Computed values

crystal; symmetry; system; theory; remark; enthalpy of formation [eV/atom]
Pb2MgI6; C2/m, no. 12; 2D form, 1-layer; vdW-DF-C09; doubtful: it includes the strain energy of another functional's geometry; -1.11
B5N4P; I-4m2, no. 119; -; HSE06; doubtful: it includes the strain energy of another functional's geometry; -0.82
Ir5MoTi4; P4/mmm, no. 123; -; MS0; doubtful: it includes the strain energy of another functional's geometry; -0.78
C14 Ir2Mg; -; -; r2SCAN; -; -0.32
W2Si3C5; Imm2, no. 44; -; MACE-MPA-0 (machine-learned potential); -; 0.19
Ni3Ta; R-3m, no. 166; -; r2SCAN; -; -0.30
Sc3LaAs4Te4; Pm, no. 6; -; WC; doubtful: it includes the strain energy of another functional's geometry; -1.12
Rh2Ce3; R-3, no. 148; -; PBEsol; -; -0.47
Mo2Cu3O9; P-1, no. 2; -; PBEsol; doubtful; -1.36
Ca4S3OCl4; C2, no. 5; -; SevenNet-0 (machine-learned potential); doubtful: it includes the strain energy of another functional's geometry; -1.96
MoTaO4; I4_1md, no. 109; -; r2SCAN; -; -2.48
Ga2Ni12WTa; I4/mmm, no. 139; -; PBEsol; -; -0.32